{"formula": "In₄GaPAs₄", "sg": "Imm2, no. 44", "xc": "SevenNet-0 (machine-learned potential)", "minimum optical phonon frequency ω_min at the Γ point (imaginary modes negative) [cm⁻¹]": 38.96}
{"formula": "9R Li", "sg": "R-3m, no. 166", "case": "Cd(Li) (site 1 of 2), substitution level 1/48", "xc": "DFT (PBEsol)", "unit-cell edge length a [Å]": 3.052, "lattice parameter c [Å]": 22.46, "⟨d_NN⟩ (dopant site, 12-fold coordination) [Å]": 2.974, "relative change in volume per atom [%]": -1.324}
{"formula": "MgZn₂S₂Se (11-20)", "sg": "P3m1, no. 156", "case": "slab thickness = 5.9 Å", "xc": "PBEsol+D3(BJ)", "electron affinity [eV]": 3.5}
{"formula": "HfPt2S6", "sg": "P-31m", "xc": "SevenNet-0+D3(BJ) (machine-learned potential)", "remark": "doubtful: it relaxed to a cell whose proportions differ from the given one's by over 8%; without LO-TO splitting", "ω_max(Γ) [cm⁻¹]": 330}
{"formula": "ZrSnSi₂O₈", "sg": "Cm, no. 8", "xc": "DFT (PBE)", "cell volume per atom [A^3/atom]": 23}
{"formula": "HfTa₄NbN₆", "sg": "Cm, no. 8", "xc": "DFT (PBE)", "remark": "doubtful: the cell and its end members may not have kept one structure", "energy of mixing ΔE_mix (reference states: HfNb₅N₆ and HfTa₅N₆, both in space group C2/m) [meV atom⁻¹]": -9.652}
{"formula": "MgAl₂ (0001)", "sg": "P-3m1, no. 164", "case": "slab thickness = 7.2 Å", "xc": "DFT (PBE)", "surface energy per unit area [J m⁻²]": 0.9}
{"formula": "CoV₂O₆", "sg": "C2/m, no. 12", "case": "neutral v(V), supercell size: 27 atoms, reference: pure elements", "xc": "DFT (PBE)", "remark": "doubtful: it includes the strain energy of another functional's geometry", "ΔE_f [eV]": 9.0}